First-principles data

Within HSE06, the sulfur–tin complex (S_O–Sn_Si) in alpha-quartz SiO2 (spin-polarized, total moment 0 μB at charge state +2 and 1 μB at charge state +1, not the lowest-energy structure but a metastable one at charge state +2) (remark: it has rearranged away from the named sites; one charge is never the lowest (negative U); one vibration describes it poorly; from an extrapolated curve; such values missed their lab check) is found to have a Huang Rhys factor (charge +2, from the geometry of charge +1) of 70.

A hydrogen interstitial (H_i) in quartz-type GeO2 (spin-polarized, total moment 1 μB at charge state 0 and 0 μB at charge state -1) was studied in r²SCAN (remark: one charge is never the lowest (negative U); one vibration describes it poorly; from an extrapolated curve; such values missed their lab check), where its Huang Rhys factor (charge -1, from the geometry of charge 0) equals 51.

Within DD-r²SCAN, the sulfur–vacancy complex (S_O–V_O) in monoclinic Ga2O3 (first O site 3-coordinate by Ga, mean 1.91 Å, second O site 3-coordinate by Ga, mean 1.91 Å, spin-only moments 0 μB (charge +2) and 1 μB (charge +1), charge +2 in a higher-lying local minimum) (remark: one charge is never the lowest (negative U); one vibration describes it poorly; such values missed their lab check) is found to have a Huang Rhys factor (charge +2, from the geometry of charge +1) of 90, an effective phonon energy (charge +2, along the +2/+1 configuration coordinate) of 15 meV and an effective phonon energy (charge +1, along the +2/+1 configuration coordinate) of 22 meV.

Bi on Si's site next to Te on Si's site in diamond cubic Si (Fd-3m) (net spin 1 μB at charge +2 and 0 μB at charge +1) was studied in HSE06 (remark: one charge is never the lowest (negative U); it has rearranged away from the named sites; the pair isn't bound at some charges; one vibration describes it poorly; such values missed their lab check), where its Huang Rhys factor (charge +2, from the geometry of charge +1) equals 61, its effective phonon energy (charge +2, along the +2/+1 configuration coordinate) equals 6 meV, its Huang Rhys factor (charge +1, from the geometry of charge +2) equals 52, its effective phonon energy (charge +1, along the +2/+1 configuration coordinate) equals 10 meV and its emission width at 0 K (electron capture at charge +2) equals 0.09 eV.

An aluminum interstitial (Al_i) in AlN (spin-polarized, total moment 0 μB at charge state +3 and 1 μB at charge state +2, not the lowest-energy structure but a metastable one at charge state +2) was studied in DD-r²SCAN (remark: one charge is never the lowest (negative U); one vibration describes it poorly; from an extrapolated curve; such values missed their lab check), where its Huang Rhys factor (charge +2, from the geometry of charge +3) equals 48.

Within HSE06, the titanium–nitrogen complex (Ti_Hf–N_i) in monoclinic HfO2 (spin-polarized, total moment 0 μB at charge state -1 and 1 μB at charge state -2, not the lowest-energy structure but a metastable one at charge state -2) (remark: one charge is never the lowest (negative U); one vibration describes it poorly; such values missed their lab check) is found to have a Huang Rhys factor (charge -1, from the geometry of charge -2) of 37, an effective phonon energy (charge -1, along the -1/-2 configuration coordinate) of 24 meV, a Huang Rhys factor (charge -2, from the geometry of charge -1) of 30 and an effective phonon energy (charge -2, along the -1/-2 configuration coordinate) of 28 meV.

Within HISS, a vacancy on the scandium sublattice (V_Sc) in cubic Sc2O3 (Ia-3, cubic) (Sc sublattice position coordinated by 6 O atoms, mean separation 2.12 Å, total spin magnetization 0 μB (charge state -1), 1 μB (charge state -2), metastable state of the -2 defect) (remark: one charge is never the lowest (negative U); a lower electronic state was found; one vibration describes it poorly; such values missed their lab check) is found to have a Huang Rhys factor (charge -1, from the geometry of charge -2) of 30, an effective phonon energy (charge -1, along the -1/-2 configuration coordinate) of 119 meV, a Huang Rhys factor (charge -2, from the geometry of charge -1) of 91 and an effective phonon energy (charge -2, along the -1/-2 configuration coordinate) of 47 meV.

Within r²SCAN, a nitrogen interstitial (N_i) in HfZrO4 (Pc, monoclinic) (spin-polarized, total moment 0 μB at charge state +3 and 1 μB at charge state +2, not the lowest-energy structure but a metastable one at charge state +2) (remark: one vibration describes it poorly; such values missed their lab check) is found to have a Huang Rhys factor (charge +3, from the geometry of charge +2) of 28, an effective phonon energy (charge +3, along the +3/+2 configuration coordinate) of 46 meV and an effective phonon energy (charge +2, along the +3/+2 configuration coordinate) of 36 meV.

Ga on Ge's site next to S on Ge's site in diamond-cubic Ge (Fd-3m) (net spin 1 μB at charge 0 and 0 μB at charge -1) was studied in HSE06 (remark: it has rearranged away from the named sites; one vibration describes it poorly; such values missed their lab check), where its Huang Rhys factor (charge 0, from the geometry of charge -1) equals 55, its effective phonon energy (charge 0, along the 0/-1 configuration coordinate) equals 11 meV, its Huang Rhys factor (charge -1, from the geometry of charge 0) equals 17 and its effective phonon energy (charge -1, along the 0/-1 configuration coordinate) equals 13 meV.

Within HSE06, the phosphorus–oxygen complex (P_Si–O_i) in beta-Si3N4 (P6_3/m, hexagonal) (spin-polarized, total moment 1 μB at charge state -2 and 0 μB at charge state -3, not the lowest-energy structure but a metastable one at charge state -3) (remark: one charge is never the lowest (negative U); one vibration describes it poorly; such values missed their lab check) is found to have a Huang Rhys factor (charge -2, from the geometry of charge -3) of 47, an effective phonon energy (charge -2, along the -2/-3 configuration coordinate) of 30 meV, a Huang Rhys factor (charge -3, from the geometry of charge -2) of 40, an effective phonon energy (charge -3, along the -2/-3 configuration coordinate) of 56 meV and an emission width at 0 K (hole capture at charge -3) of 0.54 eV.

Within HISS, the fluorine–fluorine complex (F_i–F_i) in monoclinic InGaZnO4 (P2/m, monoclinic) (no cation disorder, net spin moment 0 μB in charge state 0 and 1 μB in charge state -1, charge state 0 being a metastable configuration) (remark: a lower electronic state was found; it has rearranged away from the named sites; one charge is never the lowest (negative U); one vibration describes it poorly; from an extrapolated curve; such values missed their lab check) is found to have a Huang Rhys factor (charge -1, from the geometry of charge 0) of 140.

Within DD-r²SCAN, a fluorine-on-oxygen substitution (F_O) in α-Al2O3 (spin-polarized, total moment 1 μB at charge state 0 and 0 μB at charge state -1) (remark: one charge is never the lowest (negative U); it has rearranged away from the named sites; one vibration describes it poorly; such values missed their lab check) is found to have a Huang Rhys factor (charge 0, from the geometry of charge -1) of 70, an effective phonon energy (charge 0, along the 0/-1 configuration coordinate) of 37 meV, a Huang Rhys factor (charge -1, from the geometry of charge 0) of 47, an effective phonon energy (charge -1, along the 0/-1 configuration coordinate) of 38 meV and an emission width at 0 K (hole capture at charge -1) of 0.74 eV.

F on C's site next to a vacancy of C in 4H-SiC (P63mc) (on the quasi-cubic site of C and the quasi-cubic site of C, net spin 1 μB at charge 0 and 0 μB at charge -1) was studied in HSE06 (remark: one vibration describes it poorly; such values missed their lab check), where its Huang Rhys factor (charge 0, from the geometry of charge -1) equals 19, its effective phonon energy (charge 0, along the 0/-1 configuration coordinate) equals 30 meV, its Huang Rhys factor (charge -1, from the geometry of charge 0) equals 19 and its effective phonon energy (charge -1, along the 0/-1 configuration coordinate) equals 29 meV.

Within DD-r²SCAN, Se on As's site next to a vacancy of As in zinc-blende GaAs (F-43m) (net spin 0 μB at charge 0 and 1 μB at charge -1) (remark: one charge is never the lowest (negative U); the same atoms are lower as another defect; it has rearranged away from the named sites; one vibration describes it poorly; from an extrapolated curve; such values missed their lab check) is found to have a Huang Rhys factor (charge 0, from the geometry of charge -1) of 34.

An iridium-on-zinc substitution (Ir_Zn) in ZnO (spin-polarized, total moment 2 μB at charge state +1 and 3 μB at charge state 0) was studied in r²SCAN (remark: one charge would lose its carrier to a band; one vibration describes it poorly; from an extrapolated curve; such values missed their lab check), where its Huang Rhys factor (charge 0, from the geometry of charge +1) equals 58.

Within r²SCAN, the zinc–vacancy complex (Zn_In–V_In) in bixbyite In2O3 (In sites with 6 O ligands, mean bond length 2.18 Å, and 6 O ligands, mean bond length 2.19 Å, net spin moment 2 μB when the charge is 0 and 1 μB when it is -1) (remark: one vibration describes it poorly; such values missed their lab check) is found to have a Huang Rhys factor (charge 0, from the geometry of charge -1) of 30, an effective phonon energy (charge 0, along the 0/-1 configuration coordinate) of 19 meV and an effective phonon energy (charge -1, along the 0/-1 configuration coordinate) of 30 meV.

Within HSE06, Sn on La's site in hexagonal La2O3 (P-3m1) (net spin 0 μB at charge -1 and 1 μB at charge -2, in a metastable form at charge -1) (remark: one charge is never the lowest (negative U); one vibration describes it poorly; such values missed their lab check) is found to have a Huang Rhys factor (charge -1, from the geometry of charge -2) of 79, an effective phonon energy (charge -1, along the -1/-2 configuration coordinate) of 21 meV and an effective phonon energy (charge -2, along the -1/-2 configuration coordinate) of 13 meV.

Interstitial H in zinc-blende CdTe (F-43m) (net spin 1 μB at charge 0 and 0 μB at charge -1) was studied in HSE06 (remark: one charge is never the lowest (negative U); one vibration describes it poorly; such values missed their lab check), where its Huang Rhys factor (charge 0, from the geometry of charge -1) equals 60, its effective phonon energy (charge 0, along the 0/-1 configuration coordinate) equals 12 meV, its effective phonon energy (charge -1, along the 0/-1 configuration coordinate) equals 15 meV and its emission width at 0 K (hole capture at charge -1) equals 0.09 eV.

Sb on Hf's site in HfSiO4 (I41/amd) (net spin 1 μB at charge -2 and 0 μB at charge -3) was studied in HISS (remark: one charge is never the lowest (negative U); a lower electronic state was found; one vibration describes it poorly; such values missed their lab check), where its Huang Rhys factor (charge -2, from the geometry of charge -3) equals 89, its effective phonon energy (charge -2, along the -2/-3 configuration coordinate) equals 31 meV, its Huang Rhys factor (charge -3, from the geometry of charge -2) equals 29, its effective phonon energy (charge -3, along the -2/-3 configuration coordinate) equals 51 meV and its emission width at 0 K (hole capture at charge -3) equals 0.47 eV.

Within HSE06, interstitial P in zinc-blende InP (F-43m) (net spin 0 μB at charge +3 and 1 μB at charge +2) (remark: one charge is never the lowest (negative U); one vibration describes it poorly; such values missed their lab check) is found to have a Huang Rhys factor (charge +3, from the geometry of charge +2) of 27, an effective phonon energy (charge +3, along the +3/+2 configuration coordinate) of 22 meV, a Huang Rhys factor (charge +2, from the geometry of charge +3) of 41, an effective phonon energy (charge +2, along the +3/+2 configuration coordinate) of 17 meV and an emission width at 0 K (electron capture at charge +3) of 0.18 eV.

A nickel-on-zirconium substitution (Ni_Zr) in monoclinic ZrO2 (spin-polarized, total moment 2 μB at charge state -2 and 1 μB at charge state -3) was studied in HSE06 (remark: one vibration describes it poorly; such values missed their lab check), where its Huang Rhys factor (charge -2, from the geometry of charge -3) equals 54, its effective phonon energy (charge -2, along the -2/-3 configuration coordinate) equals 24 meV and its effective phonon energy (charge -3, along the -2/-3 configuration coordinate) equals 18 meV.